First-principles data

amorphous SiO2 with 4.1×10¹⁴ OH/cm², reaction [C6H4N3]* + Mo(CO)6 → [C6H4N3]Mo(CO)5* + CO at a full inhibitor layer of benzotriazole (bound by benzotriazole + OH* → C6H4N3* + H2O; 2.1 per nm²), lateral cell area 1.45 nm², under 10 Pa of gas; transition-state theory on ωB97M-V//r2SCAN+rVV10 (remark: not checked against measurements; an unconfirmed saddle; one patch of a glass that a learned potential made; the slab has a lower form; with estimated vibrations); log10(k/s⁻¹) from the adsorbed state at 250 °C -2.5
bare W(110) surface, reaction Hthd → thd* + H* (by O-H scission; Hthd = 2,2,6,6-tetramethyl-3,5-heptanedione (enol)), lateral cell area 1.48 nm², under 10 Pa of gas; transition-state theory on rev-vdW-DF2//r2SCAN+rVV10 (remark: this method missed its lab check on sticking probabilities; with estimated vibrations); log10(k/s⁻¹) from the adsorbed state at 250 °C 5.3
bare TiN(100), reaction [CH3O]* + Ru(dmbd)(CO)3 → [CH3O]Ru(dmbd)(CO)2* + CO (Ru(dmbd)(CO)3 = tricarbonyl(2,3-dimethylbutadiene)ruthenium) at a full inhibitor layer of trimethoxy(propyl)silane (bound by Si(nPr)(OMe)3 → SiC5H13O2* + CH3O*; 1.7 per nm²), less one molecule per cell,, 1.78 nm² cell, gas at 10 Pa; transition-state theory on optB88-vdW//r2SCAN+rVV10 (remark: not checked against measurements; from a constrained structure, not a true saddle; its electronic state is in doubt; the constraint may raise the top; with estimated vibrations); log10(k/s⁻¹) from the adsorbed state at 250 °C -11.0
amorphous Al2O3 with 7.2×10¹⁴ OH/cm², reaction ethanedithiol → C2H5S2* + H* (by S-H scission; ethanedithiol = 1,2-ethanedithiol), lateral cell area 1.11 nm², under 10 Pa of gas; transition-state theory on HSE06-D3(BJ)//r2SCAN+rVV10 (remark: r2SCAN+rVV10 missed its lab check on sticking probabilities; one patch of a glass that a learned potential made; the slab has a lower form; with estimated vibrations); log10(k/s⁻¹) from the adsorbed state at 250 °C 5.2
amorphous HfO2 with 6.7×10¹⁴ OH/cm², reaction [C6H6N]* + HfCp(NMe2)3 → NMe2* + [C6H6N]Hf(C5H5)(NMe2)2 (HfCp(NMe2)3 = (cyclopentadienyl)tris(dimethylamido)hafnium) at a full inhibitor layer of aniline (bound by aniline + OH* → C6H6N* + H2O; 4.2 per nm²), lateral cell area 1.19 nm², under 10 Pa of gas; transition-state theory on rev-vdW-DF2//r2SCAN+rVV10 (remark: not checked against measurements; from a constrained structure, not a true saddle; one patch of a glass that a learned potential made; with estimated vibrations); log10(k/s⁻¹) from the adsorbed state at 250 °C -26.4
Cu2O(100) with 5.6 bridging OH/nm² (model of native copper oxide), reaction Ru(dmpd)2 → C14H21Ru* + H* (by C-H scission; Ru(dmpd)2 = bis(2,4-dimethylpentadienyl)ruthenium), lateral cell area 1.43 nm², under 10 Pa of gas; transition-state theory on HSE06-D3(BJ)//r2SCAN+rVV10 (remark: r2SCAN+rVV10 missed its lab check on sticking probabilities; with estimated vibrations); log10(k/s⁻¹) from the adsorbed state at 250 °C -1.0
amorphous Si3N4 with 4.3 NH2 and 4.3 NH per nm², carrying the product of N-H* + Ru(EtCp)2 → N-Ru(EtCp)* + EtCpH, reaction Ru(EtCp)* + H2 → RuH* + EtCpH, 1.16 nm² cell, gas at 10 Pa; transition-state theory on ωB97M-V//r2SCAN+rVV10 (remark: not checked against measurements; its edge-sharing tetrahedra may be unusually reactive; one patch of a glass that a learned potential made; the precursor's own reaction is doubtful; the slab has a lower form; with estimated vibrations); log10(k/s⁻¹) from the adsorbed state at 250 °C 0.6
bare Mo(110) surface, reaction [C5H13O2Si]* + Ru(EtCp)2 → EtCp* + [C5H13O2Si]Ru(EtCp)* (Ru(EtCp)2 = bis(ethylcyclopentadienyl)ruthenium) at a full inhibitor layer of trimethoxy(propyl)silane (bound by Si(nPr)(OMe)3 → SiC5H13O2* + CH2O* + ½ H2; 2.0 per nm²), lateral cell area 1.54 nm², under 10 Pa of gas; transition-state theory on optB88-vdW//r2SCAN+rVV10 (remark: not checked against measurements; from a constrained structure, not a true saddle; with estimated vibrations); log10(k/s⁻¹) from the adsorbed state at 250 °C -25.1
bare Ru(0001) surface, reaction Ta(NMe2)5 → Ta(NMe2)4* + NMe2* (Ta(NMe2)5 = pentakis(dimethylamido)tantalum) at a full inhibitor layer of acetylacetone (enol) (bound by Hacac → C5H7O2* + ½ H2; 2.5 per nm²), less one molecule per cell,, lateral cell area 1.57 nm², under 10 Pa of gas; transition-state theory on optB88-vdW//r2SCAN+rVV10 (remark: not checked against measurements; with estimated vibrations); log10(k/s⁻¹) from the adsorbed state at 250 °C -14.9
hydroxylated monoclinic ZrO2(-111), with 4.5 bridging OH per nm², reaction O-H* + Ru(tmm)(CO)3 → O-Ru(CO)3(tmm·H)* (Ru(tmm)(CO)3 = tricarbonyl(trimethylenemethane)ruthenium) at a full inhibitor layer of butylphosphonic acid (bound by BuPO3H2 + OH* → PC4H10O3* + H2O; 4.5 per nm²), 1.33 nm² cell, gas at 10 Pa; transition-state theory on rev-vdW-DF2//r2SCAN+rVV10 (remark: not checked against measurements; a structure isn't fully relaxed; from a constrained structure, not a true saddle; other bonds change too; the reference layer relaxed to a lower form; with estimated vibrations); log10(k/s⁻¹) from the adsorbed state at 250 °C -57.6
H/Si(100)-(2×1) at one H per dimer atom, reaction Si-H* + RuCpEt(CO)2 → Si-Et* + RuH(C5H5)(CO)2 (RuCpEt(CO)2 = dicarbonyl(cyclopentadienyl)(ethyl)ruthenium), lateral cell area 1.18 nm², under 10 Pa of gas; transition-state theory on HSE06-D3(BJ)//r2SCAN+rVV10 (remark: r2SCAN+rVV10 missed its lab check on sticking probabilities; a lower path may exist; with estimated vibrations); log10(k/s⁻¹) from the adsorbed state at 250 °C -7.8
amorphous Ta2O5 with 4.7×10¹⁴ OH/cm², reaction [C5H7O2]* + Ru(EtCp)2 → EtCp* + [C5H7O2]Ru(EtCp)* (Ru(EtCp)2 = bis(ethylcyclopentadienyl)ruthenium) at a full inhibitor layer of acetylacetone (enol) (bound by Hacac + OH* → C5H7O2* + H2O; 3.1 per nm²), lateral cell area 1.27 nm², under 10 Pa of gas; transition-state theory on optB88-vdW//r2SCAN+rVV10 (remark: not checked against measurements; a higher saddle may lie on the way; crowded by its periodic images; from a constrained structure, not a true saddle; one patch of a glass that a learned potential made; the constraint may raise the top; the slab has a lower form; with estimated vibrations); log10(k/s⁻¹) from the adsorbed state at 250 °C -29.4
a-Si2N2O surface with 1.7 NH2 nm⁻², 3.4 OH nm⁻² and 3.4 NH nm⁻², reaction O-H* + PH3 → O-PH2* + H2, lateral cell area 1.18 nm², under 10 Pa of gas; transition-state theory on optB88-vdW//r2SCAN+rVV10 (remark: r2SCAN+rVV10 missed its lab check on sticking probabilities; its edge-sharing tetrahedra may be unusually reactive; one patch of a glass that a learned potential made; the slab has a lower form; with estimated vibrations); log10(k/s⁻¹) from the adsorbed state at 250 °C -13.6